According to DFT-PBEsol, the (110) surface of Hf2RhAu3 (P4mm) (4.9 Å film) (remark: doubtful) has a near-Fermi-level density of states (DOS, window half-width ≈ 0.2 eV) of 0.664 states/eV per atom.
At the BEEF-vdW level, O3-NaTiS2 (R-3m) (remark: doubtful: it includes the strain energy of another functional's geometry) shows a ΔH_f of -1.41 eV atom⁻¹.
At the DFT-HSE06 level, Cu1 Rh2 Sr3 (R-3c) shows a near-Fermi-level density of states (DOS, window half-width ≈ 0.4 eV) of 0.385 states/eV per atom.
At the DFT (LDA) level, a neutral vacant gallium site (Vac_Ga) (site 3 of 6) in As1 Ga2 N1 (Pm) (24-atom supercell, referenced to the pure elements) (remark: doubtful: it includes the strain energy of another functional's geometry) shows a formation energy of 1.80 eV.
At the DFT-PBEsol level, a (10-10) slab of In3 Rh1 Sc3 Sn2 (P-62m) (slab thickness = 19.0 Å) shows a specific surface energy of 0.88 J/m2.
At the DFT-r2SCAN level, a bismuth-on-vanadium substitution (Bi_V) in Co3 V1 (Pm-3m) (substitution level 1/8) shows an a of 3.511 Å, an average nearest-neighbor distance at the 12-coordinate dopant site of 2.585 Å and a relative change in volume per atom of 3.019 %.
At the DFT-r2SCAN level, Lu1 Zn12 (C2/m) shows an a of 10.06 Å, a cell length b of 8.714 Å and a c lattice constant of 5.106 Å.
At the DFT-PBEsol level, a (110) slab of Ni5 Pt1 (P4/mmm) (slab thickness = 5.5 Å) shows a work function Φ of 5.20 eV.
According to r2SCAN+SOC, a (100) slab of C1 Hf3 N2 Nb1 (I4mm) (slab thickness = 4.5 Å) (remark: doubtful) has a near-Fermi-level density of states (DOS, window half-width ≈ 0.2 eV) of 0.461 states/eV per atom.
At the DFT-PBEsol level, a thin (101)-oriented layer of Al4 Cr1 (~12 Å thick ({215} of the parent tetragonal lattice), outermost Al replaced by In) shows a work function Φ of 4.26 eV.
At the SCAN+rVV10 level, Au3 In3 Sr1 (Pmmn) (remark: doubtful) shows a near-Fermi-level density of states (DOS, window half-width ≈ 0.4 eV) of 0.361 states/eV per atom.
According to r2SCAN+rVV10, a (100) slab of ordered Cd0.4Hg0.4Zn0.2Se (I-4m2) (slab thickness = 4.2 Å) has a computed smallest direct gap of 1.667 eV.
According to LDA+SOC, a thin (111)-oriented layer of In3 Yb1 (t ≈ 8 Å, outermost In atoms replaced with Sn) (remark: doubtful) has a near-Fermi-level density of states (DOS, window half-width ≈ 0.2 eV) of 2.822 states/eV per atom.
According to DFT-HSE06, a (100) slab of Ag2 Pt1 (P2/m) (slab thickness = 13.8 Å) (remark: doubtful) has a work function Φ of 4.69 eV.
At the DFT-PBEsol level, Fe3 Ga3 Hf1 Ir3 Ti2 (Imm2) shows a ΔH_f of -0.63 eV atom⁻¹.
According to DFT-r2SCAN, the (001) surface of DyAgTe2 (P-421m) (4.7 Å film) (remark: doubtful: the cell isn't fully relaxed) has a specific surface energy of 0.26 J/m2.
According to PET-MAD-S 1.6 (machine-learned potential), a neutral vacant silicon site (Vac_Si) (site 2 of 3) in Al1 La2 Rh3 Si4 (P-4m2) (30-atom supercell, referenced to the pure elements) has a formation energy of 1.62 eV.
At the DFT-r2SCAN level, a (010) slab of ordered Hf0.2Ti0.8N (Immm) (slab thickness = 4.3 Å) shows a work function Φ of 2.64 eV.
At the BEEF-vdW level, Ba4 Pd3 (I-43d) shows a near-Fermi-level density of states (DOS, window half-width ≈ 0.4 eV) of 0.572 states/eV per atom.
According to DFT-r2SCAN, a (001) slab of Al1 Ni8 (I4/mmm) (slab thickness = 7.0 Å) has a computed bandgap energy of 0.00 eV.
According to PBEsol+DMFT, a neutral Ti-on-Hf antisite (site 3 of 3) in Hf3TiVN5 (R3m) (40-atom cell) has a maximum PM-phase persistent d-shell moment of 0.803 Bohr magnetons and a largest equal-time local magnetic moment of any d shell of 1.939 Bohr magnetons.
According to HLE17, As2 Co1 Rh1 S2 (P21) has a median energy of optical excitations of 2.654 eV.
At the optPBE-vdW level, Y8Si3Te3Se (R-3m) shows a near-Fermi-level density of states (DOS, window half-width ≈ 0.4 eV) of 0.406 states/eV per atom.
According to r2SCAN+rVV10, a nickel-on-copper substitution (Ni_Cu) in Cu2 La1 O4 Sb2 Se2 (Fmmm) (substitution level 1/6) has a near-Fermi-level density of states (DOS, window half-width ≈ 0.4 eV) of 0.271 states/eV per atom, a spin polarization P close to the Fermi level of -6.47 %, a net magnetic moment of the simulation cell (spin only) of 1.188 Bohr magnetons and a largest single-site spin moment (m_max) of 0.933 Bohr magnetons.